Simulation summary

[DFT (PBEsol)] SrPd2Si2 [I4/mmm], r2SCAN structure: (ρ₀λ)_a, constant mean free path = 10.6 ×10⁻¹⁶ Ω m², ρ₀λ product along c (constant mean free path approximation) = 11.9 ×10⁻¹⁶ Ω m², ρ×λ figure of merit (constant mean free path, from the isotropic average of the conductivity tensor) = 11.0 ×10⁻¹⁶ Ω m²
[LAK] hexagonal Lu5Si3 [P63/mcm], r2SCAN-optimized geometry: (ρ₀λ)_a, constant mean free path = 38.9 ×10⁻¹⁶ Ω m², ρ₀λ product along c (constant mean free path approximation) = 30.7 ×10⁻¹⁶ Ω m², ρ×λ figure of merit (constant mean free path, from the isotropic average of the conductivity tensor) = 35.7 ×10⁻¹⁶ Ω m²
[r2SCAN meta-GGA] rhombohedral Ca3Pd2 [R-3], r2SCAN-optimized geometry: (ρ₀λ)_a, constant mean free path = 34.9 ×10⁻¹⁶ Ω m², ρ₀λ product along c (constant mean free path approximation) = 26.0 ×10⁻¹⁶ Ω m², ρ×λ figure of merit (constant mean free path, from the isotropic average of the conductivity tensor) = 31.4 ×10⁻¹⁶ Ω m²
[HSE06 hybrid DFT] tetragonal Ca2SnGe2 [P4/mbm], r2SCAN-optimized geometry: (ρ₀λ)_a, constant mean free path = 17.2 ×10⁻¹⁶ Ω m², ρ₀λ product along c (constant mean free path approximation) = 25.9 ×10⁻¹⁶ Ω m², ρ×λ figure of merit (constant mean free path, from the isotropic average of the conductivity tensor) = 19.3 ×10⁻¹⁶ Ω m²
[DFT (PBEsol)] La3Ni4Ga2 [C2/m], r2SCAN structure, axes b < c < a: ρ×λ figure of merit (constant mean free path, from the isotropic average of the conductivity tensor) = 17.5 ×10⁻¹⁶ Ω m²
[HSE06 hybrid DFT] Li9Al4 [C2/m], r2SCAN structure, axes b < c < a: ρ×λ figure of merit (constant mean free path, from the isotropic average of the conductivity tensor) = 21.6 ×10⁻¹⁶ Ω m²
[HSE06 hybrid DFT] tetragonal SrCd2Ga2 [I4/mmm], r2SCAN-optimized geometry: (ρ₀λ)_a, constant mean free path = 17.4 ×10⁻¹⁶ Ω m², ρ₀λ product along c (constant mean free path approximation) = 11.3 ×10⁻¹⁶ Ω m², ρ×λ figure of merit (constant mean free path, from the isotropic average of the conductivity tensor) = 14.7 ×10⁻¹⁶ Ω m²
[r2SCAN meta-GGA] hexagonal Ru2B3 [P63/mmc], r2SCAN-optimized geometry: (ρ₀λ)_a, constant mean free path = 13.1 ×10⁻¹⁶ Ω m², ρ₀λ product along c (constant mean free path approximation) = 19.5 ×10⁻¹⁶ Ω m², ρ×λ figure of merit (constant mean free path, from the isotropic average of the conductivity tensor) = 14.7 ×10⁻¹⁶ Ω m²
[LAK] tetragonal ScSn2 [I41/amd], r2SCAN-optimized geometry: (ρ₀λ)_a, constant mean free path = 13.7 ×10⁻¹⁶ Ω m², ρ₀λ product along c (constant mean free path approximation) = 33.8 ×10⁻¹⁶ Ω m², ρ×λ figure of merit (constant mean free path, from the isotropic average of the conductivity tensor) = 17.1 ×10⁻¹⁶ Ω m²
[DFT (PBEsol)] monoclinic Ni4Au2Si7 [C2/m], r2SCAN-relaxed structure, b < c < a: ρ×λ figure of merit (constant mean free path, from the isotropic average of the conductivity tensor) = 24.3 ×10⁻¹⁶ Ω m²
[DFT (PBEsol)] YGaI [P-3m1], r2SCAN structure (remark: without dispersion, so weakly bound layers or chains may lie too far apart): (ρ₀λ)_a, constant mean free path = 60.9 ×10⁻¹⁶ Ω m², ρ₀λ product along c (constant mean free path approximation) = 192 ×10⁻¹⁶ Ω m², ρ×λ figure of merit (constant mean free path, from the isotropic average of the conductivity tensor) = 78.8 ×10⁻¹⁶ Ω m²
[HSE06 hybrid DFT] Pd3Pb [Pm-3m], r2SCAN structure: ρ₀ × λ, isotropic constant electron mean free path = 53.1 ×10⁻¹⁶ Ω m²
[DFT (PBEsol)] Sc4Ru7Ge6 [Im-3m], r2SCAN structure: ρ₀ × λ, isotropic constant electron mean free path = 23.5 ×10⁻¹⁶ Ω m²
[r2SCAN meta-GGA] hexagonal CaPt5 [P6/mmm], r2SCAN-optimized geometry: (ρ₀λ)_a, constant mean free path = 14.4 ×10⁻¹⁶ Ω m², ρ₀λ product along c (constant mean free path approximation) = 8.52 ×10⁻¹⁶ Ω m², ρ×λ figure of merit (constant mean free path, from the isotropic average of the conductivity tensor) = 11.7 ×10⁻¹⁶ Ω m²
[LAK] Ni2ScAl [Fm-3m] (remark: not checked against measurements): ρ₀ × λ, isotropic constant electron mean free path = 9.06 ×10⁻¹⁶ Ω m²
[HSE06 hybrid DFT] orthorhombic NbNiTe5 [Cmcm], r2SCAN-optimized geometry with lattice parameters a < b < c (remark: without dispersion, so weakly bound layers or chains may lie too far apart): (ρ₀λ)_a, constant mean free path = 21.0 ×10⁻¹⁶ Ω m², ρ₀λ product along b (constant mean free path approximation) = 260 ×10⁻¹⁶ Ω m², ρ₀λ product along c (constant mean free path approximation) = 37.5 ×10⁻¹⁶ Ω m², ρ×λ figure of merit (constant mean free path, from the isotropic average of the conductivity tensor) = 38.5 ×10⁻¹⁶ Ω m²